Calculated properties

DyCrO3 (Pnma); PBE+U; formation energy: -3.2 eV/atom
rocksalt CNb (Fm-3m, No. 225); DFT-PBE; formation energy: -0.6 eV/atom; vs measured: formation enthalpy -33.6 kcal/mol (cubic)
Cs4S3Sn3 (Fmm2, No. 42); optB88-vdW (remark: doubtful: it includes the strain energy of another functional's geometry); formation energy: -0.7 eV/atom
N6NbTi2W3 (P3m1, No. 156); DFT-r2SCAN; formation energy: -0.9 eV/atom
NaS (Fm-3m, No. 225); DFT-PBEsol; formation energy: -0.3 eV/atom; vs measured: NaS (P-62m): formation enthalpy -201.3 kJ/mol (298 K)
AsIMg2 (R3m, No. 160); PET-OMat-S+D3(BJ) (machine-learned potential); formation energy: -0.6 eV/atom
AlCuP4Sn2 (I-4, No. 82); DFT-PBEsol; formation energy: -0.2 eV/atom
V4AlS8 (F-43m); SevenNet-0 (machine-learned potential); formation energy: -1.0 eV/atom
GaInSe3 (R32, No. 155); DFT-PBE; formation energy: -0.4 eV/atom
GaO4ScZn (Imma, No. 74); DFT (LDA) (remark: doubtful: it includes the strain energy of another functional's geometry); formation energy: -2.7 eV/atom
AlAsLaP (Pmm2, No. 25); DFT-PBEsol; formation energy: -0.6 eV/atom
Na2LiGa3S3Se3 (P31c); WC (remark: doubtful: it includes the strain energy of another functional's geometry); formation energy: -0.8 eV/atom